DFT results

Mg$_{3}$Y$_{3}$CuSi$_{2}$ [#189] by PBEsol (remark: doubtful) -> ρ(300 K) 60 micro-ohm cm
Ti$_{2}$BTe [#166] by PBEsol -> ρ(300 K) 36 micro-ohm cm
Ta2NbB4 [Immm], on the lattice of Ta2VB4 by r²SCAN -> ρ(300 K) 7 micro-ohm cm
LiCu$_{3}$ [#25], constrained to the PdCu$_{3}$ lattice by PBEsol -> ρ(300 K) 5 micro-ohm cm